Calculated properties

r2SCAN predicts that a (110) slab of Nb$_{2}$RuTe$_{4}$ (about 11 Å thick (on the ordered crystal's own axes), with S for the outermost Te) has a work function of 4.80 eV.
r2SCAN gives CoF$_{6}$Pt(10-10) (R-3) (7.2 Å film) a work function of 7.71 eV.
LDA gives the (0001) surface of TaW2Mo2 (R-3m) (13.7 Å film) a work function of 3.83 eV.
HSEsol predicts that AuBaGeIn$_{2}$(100) (I4mm) (9.3 Å film) has a work function of 3.70 eV.
HSEsol gives the (11-20) surface of TaWC2 (P-6m2) (4.4 Å film) a work function of 4.42 eV.
HSE06 predicts that Al$_{2}$Sn$_{4}$Sr$_{3}$(010) (C2/m) (6.8 Å film) (remark: doubtful: this k-mesh is coarse for a metal) has a work function of 3.27 eV.
PBEsol predicts that Mg$_{2}$RhSr(11-20) (R3m) (11.5 Å film) has a work function of 3.14 eV.
PBEsol gives the (100) surface of SrInN (P4/nmm) (9.6 Å film) a work function of 3.05 eV.
r2SCAN gives Co$_{2}$Ni$_{3}$Pt$_{4}$(100) (C2/m) (12.2 Å film) a work function of 5.08 eV.
r2SCAN+SOC gives CHfNZr(100) (I-4m2) (6.9 Å film) a work function of 2.78 eV.
vdW-DF3-opt1 gives CN$_{2}$NbTa$_{2}$(11-20) (P3m1) (8.9 Å film) a work function of 4.55 eV.
HSE06 predicts that the (11-20) surface of AuCrTe2 (R-3m) (3.9 Å film) has a work function of 5.63 eV.